First-principles data

Formula & Case & Theory & Remark & Chlorine–carbon separation in the transition state for the bond that breaks [Å] & ν$_{imag}$(TS) (lower bound) [1/cm] \\
\hline
amorphous-phase Al$_{2}$O$_{3}$ with a clean, unfunctionalized surface & etch step CH3Cl(g) → CH3 (on 1 O) + Cl (on 1 Al), with the surface's O-Al and O-Al formed, and O-Al parted (CH3Cl breaking its C-Cl bond), lateral cell size: 1.11 nm² & r2SCAN+rVV10 & one patch of a glass that a learned potential made & 2.38 & 360 \\